{"compound": "Fe2YMg2", "space_group": "#139", "method": "DFT (r2SCAN)", "remark": "without LO-TO splitting", "highest phonon wavenumber at q = 0 (without LO–TO splitting) [cm⁻¹]": 311}